* solid SiH3I, molecular crystal, space group P21/c, 4 formula units per primitive cell: r²SCAN-D4//rev-vdW-DF2 (remark: the same calculation in rev-vdW-DF2 missed its lab check on differences between like compounds) electronic energy change on sublimation (no vibrational terms) 38.7 kJ mol⁻¹, molar enthalpy of sublimation at T = 298 K 34.0 kJ mol⁻¹, static sublimation energy (D4 dispersion term only) 19.9 kJ mol⁻¹
* InGaZnO4 in the amorphous phase, O atom (bonded to 3 In and 1 Zn; 3.87 Å from the defect) at interstitial H (charge -1; as H on metal; nearest metals Zn at 1.7 Å, In at 1.8 Å, Zn at 2.8 Å, In at 2.8 Å and Ga at 2.9 Å): HSE06 on r²SCAN geometries (remark: such values missed their lab check; a learned potential made the glass; usually not the lowest form at this charge) C_Q (e²qQ/h) of ¹⁷O 3.63 MHz
* amorphous Si3N4 surface with 4.3 NH2 nm⁻² and 4.3 NH nm⁻², reaction APTES → C9H22NO3Si* + H* (by N-H scission, opening one of the surface's Si-N bonds; APTES = (3-aminopropyl)triethoxysilane), 1.16 nm² periodic slab model: ωB97M-V//r²SCAN+rVV10 (remark: not checked against measurements; its edge-sharing tetrahedra may be unusually reactive; one patch of a glass that a learned potential made; the slab has a lower form) reaction energy before product desorption, relative to the separated reactants, with the surface annealed -1.28 eV
* stack of SiO2 on Si(001) under 1.5% biaxial compression, interface number 1: TASK (remark: one small model of the interface; the same calculation in HSE06 missed its lab check) valence-band offset between Si and amorphous SiO2, positive when the Si VBM is higher 3.38 eV, conduction-band discontinuity ΔE_c, amorphous SiO2 minus Si 4.32 eV
* (CH3)3CNH2 on Cu(111): detailed balance with unit sticking on r²SCAN+rVV10//rev-vdW-DF2 (remark: the same calculation in rev-vdW-DF2 missed its lab check on binding energies) log10 k_des(200 °C) in s⁻¹ 5.8, log10 k_des(300 °C) in s⁻¹ 7.7, log10 k_des(400 °C) in s⁻¹ 9.0
* Ca-Hf co-doped wurtzite Al0.75Sc0.25N with 2.08% Ca and 2.08% Hf on the cation sites, stress-free, Al34Sc12HfCaN48 SQS supercell, one configuration: r²SCAN+rVV10 (remark: this method missed its lab check) ε_∞ perpendicular to c 4.88, ε_∞ parallel to c 5.09
* •Ga≡As3 defect near the HfO2/GaAs(110) interface, 0.9 Å deep in GaAs from interface 2, the bottom (110) face of GaAs in contact with HfO2: HISS (remark: one site in one model; the same calculation in HSE06 failed its lab check on Si and SiC) (+1/0) charge transition level above the VBM of GaAs 1.32 eV, (0/-1) charge transition level above the VBM of GaAs 1.41 eV
* cubic-derived (Fm-3m) ZrO2 (111) film with 4 layers of metal ions and vacuum on both sides, adsorbate-free, no symmetry breaking allowed: PBEsol on r²SCAN+rVV10 geometries (remark: not checked against measurements) energy of the parent bulk crystal relative to the bulk monoclinic (P21/c) phase 143.3 meV per cation
* beta-gallium(III) oxide (C2/m), H_i–C_O center, charge +3, at a 3-fold site of O, C1 but nearly Cs symmetry, local vibrational mode: the 2nd highest of 5, a bend or wag of H across its bond to C: r2SCAN fractional contribution of the defect's hydrogen atom to the kinetic energy of the mode 0.82, fractional contribution of the defect's carbon atom to the kinetic energy of the mode 0.14, modal KE fraction (O neighbour, 1.46 Å from defect C) 0.02
* the gas-phase dissociative ionization e⁻ + TaO(OMe)2 → TaO(OMe) + OCH3⁺ (rearranged) + 2 e⁻: PBE0-D3(BJ)//ωB97X-D3(BJ) (remark: not checked against measurements) 0 K thermochemical limit for the reaction 12.29 eV
* insertion channel of the gas-phase SiH2 + SiH3CH3 reaction leading to CH3SiH2SiH3: PW6B95-D3(BJ)//ωB97X-D3(BJ) (remark: the same calculation in ωB97M-V missed its lab check on activation energies) enthalpy of the singlet transition state relative to the separated reactants at 298 K -68.8 kJ mol⁻¹
* amorphous InGaZnO_x (In/Ga/Zn molar ratio 2/1/2), Zn atom (bonded to 4 O; 3.93 Å from the defect) at interstitial H (charge -1; as H on metal; nearest metals Zn at 1.5 Å, Zn at 1.9 Å, Zn at 2.3 Å, In at 2.7 Å and Zn at 3.3 Å): r2SCAN (remark: not checked against measurements; a learned potential made the glass; usually not the lowest form at this charge; includes a lasting rearrangement of the glass; without the cell's charged background, about 0.2 eV higher per unit of positive charge; with the core hole its sign may differ) initial-state zinc 1s core-electron binding energy minus its mean value in the film without defects 0.05 eV, initial-state Zn 1s core-level binding energy shift relative to the same atom in the defect-free structure 0.14 eV
* acid dissociation [Cu(C2H3N3)(H2O)5]²⁺ ⇌ [Cu(C2H2N3)(H2O)5]⁺ + H⁺ in water, ligand, in any protonation state: 1,2,4-triazole: PBE0-D3(BJ)/SMD//B3LYP-D4 with 12 explicit outer waters (remark: the same calculation in ωB97M-V/SMD missed its lab check; the method's mean absolute error on like measurements is 2.2 log units) pKa (25 °C) 2.9
* amorphous SiO2 with 4.1 F per nm², etch step (*O)SiF3 + CH3F(g) → *OCH3 + SiF4(g) (CH3F breaking the last Si-O back bond; once the site has reacted with 1 HF), at the Si that starts bonded to F at 1.56, F at 1.57, F at 1.57 and O at 1.61 Å, whose 1.61 Å bond breaks, 1.45 nm² cell: HSE06-D3(BJ)//r²SCAN+rVV10 with a CCSD(T) cluster correction (remark: not checked against measurements; a better way to the gas may need less; one patch of a glass that a learned potential made; one site of one small amorphous model; the surface is metastable, as it has a lower form) energy required to desorb the volatile reaction product 0.37 eV
* AlCl3(a) → AlCl2(a) + Cl(a) on RhAl(110)-Al/Rh: RPBE//rev-vdW-DF2 (remark: this method puts whole depositions too far uphill) reaction energy for separately adsorbed reactants and products -0.13 eV
* gaseous TiCl3(NHtBu), name: (tert-butylamido)trichlorotitanium: ωB97M-V//ωB97X-D3(BJ) (remark: the ion is at best metastable) cation relaxation energy (E_relaxed − E_neutral geometry) -0.62 eV
* the reaction CuCl* + Al* → AlCl* + Cu* on Al-terminated θ-CuAl2(001): r²SCAN+rVV10//rev-vdW-DF2 (remark: the same calculation in rev-vdW-DF2 missed its lab check; the saddle is only one stage's, and another may be higher; DFT didn't follow the whole path) E_act vs. separately adsorbed reactants 0.59 eV
* gas-phase reaction YCp3(NCMe) → YCp3 + MeCN, NCMe: acetonitrile: a collision-limit estimate on ωB97M-V//PBE0-D3(BJ) (remark: not checked against measurements) log10 of an upper bound on the high-pressure rate constant in s⁻¹ at 200 °C 10.3, log10 of an upper bound on the high-pressure rate constant in s⁻¹ at 300 °C 11.5, log10 of an upper bound on the high-pressure rate constant in s⁻¹ at 400 °C 12.4
* SiCl4 adsorbed on Si(111), with one OH on each top Si atom, coverage 0.87 per nm², intact: CCSD(T)-corrected RPA+rSE//r²SCAN+rVV10 (remark: not checked against measurements; an idealized termination) binding energy to the surface (negative if bound) -0.31 eV
* gaseous MoCl2(PMe3)2, name: dichlorobis(trimethylphosphine)molybdenum: ωB97M-V//ωB97X-D3(BJ) (remark: not checked against measurements; a ground state's spin is unsure) ionisation energy (vertical) 6.73 eV, IP_ad 6.02 eV, vertical electron affinity (VEA) 0.34 eV, EA (adiabatic) 0.58 eV, anion vertical electron detachment energy (VEDE) 1.11 eV
* the gas-phase reaction Se(OiPr)2 → SeH(OiPr) + Me2CO: transition-state theory on ωB97M(2)//PBE0-D3(BJ) (remark: not checked against measurements) log10 of the high-pressure-limit rate constant in s⁻¹ at 200 °C -12.2, log10 of the high-pressure-limit rate constant in s⁻¹ at 300 °C -7.7, log10 of the high-pressure-limit rate constant in s⁻¹ at 400 °C -4.5
* polar orthorhombic (Pca21) ZrO2 with Gd on 12.5% of the cation sites and Nb on 12.5% of the cation sites, stress-free, one quasi-random Zr24Gd4Nb4O64 cell, uniform polarization reversal with the polar and spacer layers swapping roles: r²SCAN+rVV10 (remark: this method missed its lab check; real films switch at far lower fields) intrinsic coercive field for forward switching, from the steepest slope of the energy path 6.8 MV/cm, intrinsic coercive field for backward switching, from the steepest slope of the energy path 7.5 MV/cm
* reaction Al(acac)(CH3)* → Al(acac)* + CH3* on Mo(110), acac: acetylacetonate: rev-vdW-DF2 (remark: this method missed its lab check) intrinsic activation energy of the surface step, from the adsorbed reactant 1.03 eV
* GeCl4 adsorbed on the clean, buckled-dimer Ge(100)-p(2×2) surface, coverage 0.78 per nm², reacted: split into GeCl2 (on Ge) and 2 × Cl (on Ge), 2 Ge-Cl bonds opened: HSE06-D3//r²SCAN+rVV10 (remark: the same calculation in r2SCAN+rVV10 missed its lab check; other products may be lower) adsorption energy of the reacted state relative to the gas-phase molecule (negative if exothermic) -3.26 eV